First-principles data

* BaSrAl2As2 (#6), neutral strontium-site vacancy (VSr), 24-atom cell, from the pure elements: PBE (remark: doubtful: it includes the strain energy of another functional's geometry) defect formation energy 2.22 eV
* benitoite-type BaTiSi3O9, neutral lithium interstitial defect (Li(i)), 28-atom cell, from the pure elements: r²SCAN defect formation energy -0.26 eV
* ZrTi3Si4 (Pm), neutral Zr vacancy, 32-atom cell, from the pure elements: PBE defect formation energy 3.61 eV
* NbWSe4 (#187), neutral niobium antisite on the tungsten site (NbW), 24-atom cell, from the pure elements: rVV10 defect formation energy -1.03 eV
* ordered Ge0.5Si2.5N4 (#6), neutral silicon self-interstitial (Si(i)), 28-atom cell, from the pure elements: PBE defect formation energy 3.25 eV
* SnWS2TeSe (P3m1), neutral Se vacancy, 24-atom cell, from the pure elements: rev-vdW-DF2 (remark: doubtful: it includes the strain energy of another functional's geometry) defect formation energy 0.15 eV
* zinc-blende BP, neutral boron-site vacancy (VB), 54-atom cell, P-rich: PBE+D3(BJ) (remark: doubtful: it includes the strain energy of another functional's geometry) defect formation energy 2.87 eV
* Ge3Si3N8 (R-3m), neutral Ge-on-Si antisite (6-fold site), 28-atom cell, from the pure elements: LDA (remark: doubtful: it includes the strain energy of another functional's geometry) defect formation energy 2.42 eV
* CdBr2, neutral cadmium-site vacancy (VCd) in a sheet, 36-atom cell, Br-rich: PBE defect formation energy 1.78 eV
* CdSc2O4 (#227), neutral scandium antisite on the cadmium site (ScCd), 28-atom cell, from the pure elements: PET-OMat-S+D3(BJ) (machine-learned potential) defect formation energy -4.22 eV
* ordered Ge0.125Si0.875 (#160), neutral lithium interstitial defect (Li(i)), 32-atom cell, Si-rich: PBE (remark: doubtful: it includes the strain energy of another functional's geometry) defect formation energy 0.34 eV
* alpha-Ge3N4, neutral germanium-site vacancy (VGe) (site 1 of 2), 28-atom cell, N-rich: PET-OMat-S+D3(BJ) (machine-learned potential) defect formation energy 8.79 eV
* ordered NbAs0.5P0.5 (#8), neutral arsenic-site vacancy (VAs) (site 2 of 3), 36-atom cell, from the pure elements: r²SCAN (remark: doubtful: it includes the strain energy of another functional's geometry) defect formation energy 3.86 eV
* Zn2SeS (P-4m2), neutral Se vacancy, 32-atom cell, from the pure elements: PET-MAD-S 1.6 (machine-learned potential) defect formation energy 3.92 eV
* RhPtCu6 (#187), neutral copper-site vacancy (VCu) (site 2 of 2), 24-atom cell, from the pure elements: PBE (remark: doubtful: it includes the strain energy of another functional's geometry) defect formation energy 0.95 eV
* Li2BrI (P3m1), neutral Li vacancy (next to 3 Br and 1 I), 36-atom cell, from the pure elements: r²SCAN+D3(BJ) (remark: doubtful: it includes the strain energy of another functional's geometry) defect formation energy 4.23 eV
* CdAs2 (#98), neutral cadmium antisite on the arsenic site (CdAs), 24-atom cell, As-rich: PBEsol defect formation energy 1.76 eV
* ordered MoS1.5Se0.5 (#156), neutral selenium self-interstitial (Se(i)), 24-atom cell, from the pure elements: PBE+D3(BJ) defect formation energy 3.38 eV
* B6P (#166), neutral boron-site vacancy (VB) (next to 6 B), 28-atom cell, P-rich: AM05 (remark: doubtful: it includes the strain energy of another functional's geometry) defect formation energy 4.77 eV
* Mg6SnAs (#38), neutral magnesium-site vacancy (VMg) (next to 10 Mg and 2 Sn), 32-atom cell, from the pure elements: LAK (remark: doubtful: it includes the strain energy of another functional's geometry) defect formation energy 0.30 eV
* TiTaAl6 (#65), neutral aluminum antisite on the titanium site (AlTi), 32-atom cell, from the pure elements: PBEsol defect formation energy 2.55 eV
* Ge3SSeTe (#8), neutral tellurium antisite on the sulfur site (TeS), under -1.5% of biaxial strain in the (11-20) plane, 24-atom cell, from the pure elements: PBE defect formation energy 0.45 eV
* 4H-Ge (#194), neutral lattice vacancy (VGe) (site 1 of 2), 32-atom cell, from the pure elements: GFN1-xTB (tight binding) defect formation energy 0.80 eV
* HfTaN2 (#38), neutral nitrogen-site vacancy (VN) (site 1 of 2), 36-atom cell, from the pure elements: r²SCAN (remark: doubtful: it includes the strain energy of another functional's geometry) defect formation energy 3.07 eV
* ScInSi2O7 (#5), neutral indium self-interstitial (In(i)), 33-atom cell, from the pure elements: PBEsol defect formation energy 4.31 eV
* Zn2HfSnO6 (#146), neutral oxygen-site vacancy (VO) (3-fold site), 40-atom cell, from the pure elements: PBE (remark: doubtful: it includes the strain energy of another functional's geometry) defect formation energy 3.89 eV
* WN (P-3m1), neutral W vacancy, 36-atom cell, W-rich: PET-MAD-S 1.6 (machine-learned potential) defect formation energy -1.38 eV
* WSe2, neutral tungsten-site vacancy (VW) in a sheet, 36-atom cell, W-rich: SevenNet-0 (machine-learned potential) defect formation energy 2.52 eV
* NbMoSe3Te (#156), neutral selenium-site vacancy (VSe) (site 2 of 3), 24-atom cell, from the pure elements: LDA (remark: doubtful: it includes the strain energy of another functional's geometry) defect formation energy 2.59 eV
* Li16TaNbP8O (R3), neutral Cu interstitial, 27-atom cell, from the pure elements: PBEsol defect formation energy 0.86 eV
* GeSi2 (#8), neutral germanium antisite on the silicon site (GeSi) (site 3 of 5), 36-atom cell, Ge-rich: PBEsol defect formation energy 0.04 eV
* Zr2Sn2S7Se (#8), neutral tin antisite on the sulfur site (SnS) (site 2 of 5), 24-atom cell, from the pure elements: optB86b-vdW (remark: doubtful: it includes the strain energy of another functional's geometry) defect formation energy 0.62 eV